DFT results

We ran DFT-r2SCAN on Ga7PAs4Sb2 (space group R3m) (on the lattice of In7PAs4Sb2) and found that its calculated band gap is 0.0 eV.

We ran SevenNet-l3i5 (machine-learned potential) on Co$_2$Au$_2$GaSb (space group P$\bar{6}$m2) and found that its formation energy is 0.1 eV/atom.

When LaMnPdSb$_2$ (space group P4/nmm) is calculated with LDA+SOC, the calculated band gap is 0.0 eV.

When Mg$_2$Zn$_3$S$_4$Se (space group I$\bar{4}$m2) is calculated with DFT-PBEsol, the electron effective mass is 0.19 m_e.

We ran r²SCAN+D3(BJ) on In$_2$Se$_5$ (space group Cc) and found that its electron effective mass is 0.31 m_e.

We ran DD-r²SCANH on Na$_2$H$_4$ScO$_4$Cl (space group P4/nmm) (at the lattice parameters of Na$_2$H$_4$AlO$_4$Cl) and found that its calculated band gap is 8.7 eV.

When RbCrSe$_2$O$_8$ (space group P$\bar{3}$) (120° spin spiral) is calculated with DFT-PBEsol, the magnetic moment is 0.0 μB/atom.

We ran r²SCAN+SOC on CeRuSbO (space group P4/nmm) and found that its density of states within about 0.2 eV of the Fermi level is 0.663 states/eV per atom, its largest spin moment on one atom is 0.761 μB and its largest orbital moment on one atom, in size is 0.229 μB.

We ran DFT-PBEsol on VW$_4$C$_3$ (space group I4/mcm) and found that its formation energy is 0.4 eV/atom.

We ran DFT-r2SCAN on Mg$_4$Sn$_2$S$_3$Te$_3$ (space group P3m1) and found that its volume is 24 Å³/atom.

When Au$_6$BBi$_2$ (space group Fm$\bar{3}$m) is calculated with DFT-PBEsol, the calculated band gap is 0.0 eV.

We ran PET-OMat-S+D3(BJ) (machine-learned potential) on MgAgScSe$_3$ (space group Cm) and found that its lowest optical phonon at the zone centre (negative if imaginary) is 24.13 cm⁻¹.

When NaHg (space group Pmma) (at 4 GPa, started as Pmma) is calculated with DFT-PBEsol, the density of states within about 0.4 eV of the Fermi level is 0.336 states/eV per atom.

When B$_5$PAs$_4$ (space group R3m) is calculated with SevenNet-l3i5 (machine-learned potential), the shear modulus (Hill average) is 63.65 GPa, the Young's modulus (Hill average) is 164.1 GPa, the elastic constant C11 is 220.6 GPa, the elastic constant C12 is 89.66 GPa, the elastic constant C13 is 78.71 GPa and the elastic constant C33 is 232.5 GPa.

We ran DFT-r2SCAN on CuGaOSe (space group P3m1) (external pressure of 2.5 GPa) and found that its volume is 16 Å³/atom.

We ran TASK on O (space group C2/m) (at 1.5 GPa) (remark: doubtful) and found that its electron effective mass is 1.78 m_e.